Computed values

formula; case; method; remark; result
adsorbate-free Pd (111) facet; "Si atom (in C6H14NSi; bonded to N, and to 3 Pd of the surface) of reacted SiH3(NiPr2) (split into C6H14NSi (on Pd) and 3 × H (on Pd)), adsorbed at a surface density of 0.95 × 10¹⁴ per cm²"; r²SCAN+rVV10; other products may be lower; "bond length Si-N 1.69 Å; shortest bond length Si-Pd (to the surface) 2.25 Å; longest bond length Si-Pd (to the surface) 2.26 Å; height above the adsorbate-free surface's top heavy atom 1.6 Å"
aluminium nitride; Si at the Al position next to B at the Al position, q = -1, point group C1; DFT (r2SCAN); -; "bond length Si-N (the shortest at the defect) 1.687 Å; mean distance from B to 3 N neighbours (for the defect's B) 1.674 Å; net spin moment 0 μB"